When AgIn3Sb2Te2 (#42) is calculated with HSE06+D3, the formation energy is -0.17 eV/atom.

When KIn(CN)4 (#88) is calculated with HSE, the calculated band gap is 7.57 eV.

We ran r²SCAN on Ag3AsS4 (#31) and found that its formation energy is -0.15 eV/atom.

When OsSi (Pm-3m) is calculated with r²SCAN, the formation energy is -0.34 eV/atom. As measured, OsSi (P213) has a formation enthalpy of -65.2 kJ/mol, or -0.338 eV/atom (298 K).

When Bi28Mo2O47 (#1) is calculated with r2SCAN+U, the volume is 17.3 Å³/atom.

When the (111) surface plane of HfNi12Ga3 (#229) is calculated with r²SCAN, the work function is 4.69 eV.

We ran r2SCANh on HfGe11N16 (Pm) and found that its calculated band gap with spin-orbit coupling is 3.45 eV, its density is 5.66 g/cm³ and its energy above competing phases is 44 meV/atom.

We ran r²SCAN on ZrTiSi2 (#31) and found that its formation energy is -0.87 eV/atom.

When BaLaGaO4 (#19) is calculated with HSE, the calculated least direct gap is 5.66 eV and the calculated band gap with spin-orbit coupling is 5.63 eV.

When Ac2Au3Zn (#69) is calculated with r²SCAN, the magnetic moment is 0.00 μB/atom.

We ran HSE06+D3 on Pb3SnTe4 (#166) and found that its formation energy is -0.40 eV/atom.

We ran r²SCAN on PmAg3Te3 (#148) (remark: 4f moments left out) and found that its magnetic moment is 0.00 μB/atom.